When Cs2AgAuO2 (C2/m) (superlattice period 1 + 1) is calculated with r2SCAN meta-GGA, the mean nearest-neighbour (NN) distance of gold for a coordination number of 2 is 2.025 Å and the mean nearest-neighbour (NN) distance of silver for a coordination number of 2 is 2.062 Å.

When fluorite-type BaCl2 is calculated with DFT (PBE), the ρ is 3.434 g/cc, the mean distance to the closest neighbouring atom is 3.198 Å, the lattice parameter along the a axis is 7.385 Å and the mean nearest-neighbour (NN) distance of barium for a coordination number of 8 is 3.198 Å. When it is measured, a = 7.34 Å (fluorite). When BaCl2 (orthorhombic, Pnma) is measured, the density is 3.86 g/cm³ (298 K).

We ran DFT (PBEsol) on Zn4S2TeSe (P-4m2) (superlattice period 3 + 3) and found that its ρ is 5.028 g/cc, its mean distance to the closest neighbouring atom is 2.392 Å, its lattice parameter along the a axis is 3.975 Å, its unit-cell edge length c is 33.38 Å, its mean nearest-neighbour (NN) distance of selenium for a coordination number of 4 is 2.434 Å and its mean nearest-neighbour (NN) distance of tellurium for a coordination number of 4 is 2.569 Å.

When Ni2SSe (P-6m2) is calculated with DFT (PBEsol), the ΔE_f is -0.32 eV/atom.

When Sr2SeS (P4/mmm) (1 + 1 superlattice) is calculated with r2SCAN+D3(BJ), the orientationally averaged effective hole mass (harmonic average) is 0.505 m0.

When HfZrV2Re2 (Imm2) (superlattice period 1 + 1) is calculated with PET-OMAD-S (machine-learned potential), the Debye temperature derived from elastic moduli is 250.8 K.

When Cd4TeSSe2 (P3m1) (superlattice period 1 + 1) is calculated with DFT (PBEsol), the B_0 is 50 GPa.

We ran AM05 on TaWCN (Pmm2) (remark: doubtful: it includes the strain energy of another functional's geometry) and found that its ΔE_f is -0.71 eV/atom.